At the r2SCAN+rVV10 level, BaSrAg (I4mm) shows a near-Fermi-level density of states (DOS, window half-width ≈ 0.2 eV) of 0.995 states/eV per atom.
According to GGA-PBEsol, CuP₃Si₂ (Imm2, No. 44) has a Hill-averaged shear modulus G_H of 56.07 GPa, an isotropic Young's modulus in the Voigt–Reuss–Hill (VRH) scheme of 142.8 GPa, a Voigt-Reuss-Hill Poisson ratio ν_VRH of 0.273, a speed of sound (longitudinal, polycrystalline) of 7.348 km s⁻¹, an aggregate shear-wave velocity V_S of 4.107 km s⁻¹ and a Debye temperature derived from elastic moduli of 522.3 K.
At the PET-OMat-S (machine-learned potential) level, CdGaSbSe (R3m, No. 160) shows a lowest optical phonon frequency at Γ (imaginary shown as negative) of 36.75 1/cm.
According to DD-PBE0, MoTe₂ (P6̄m2, No. 187) has a calculated VBM–CBM gap of 1.37 eV. Experiment gives MoTe2 (phase not stated) a band gap of 1.0 eV (approximate).
At the MS-B86bl level, ordered AlP₀.₈As₀.₂ (I4̄m2, No. 119) shows an E_form of -0.65 eV/atom.
According to GGA-PBEsol, C15 Cr₂Ti (+1% uniaxial strain along [111], other dimensions held) (remark: without LO-TO splitting) has an ω_max(Γ) of 416 1/cm.
According to PET-OMat-S (machine-learned potential), Sn₂Zn (Fm3̄m, No. 225) has a Hill-averaged shear modulus G_H of 10.45 GPa, an isotropic Young's modulus in the Voigt–Reuss–Hill (VRH) scheme of 29.29 GPa, an elastic constant C11 of 85.59 GPa, an elastic constant C12 of 32.02 GPa, an elastic constant C44 of 4.88 GPa and a Voigt-Reuss-Hill Poisson ratio ν_VRH of 0.402.
At the PET-OMat-S (machine-learned potential) level, CdIn₂S₄ (I4/m, No. 87) shows an E_form of -0.52 eV/atom.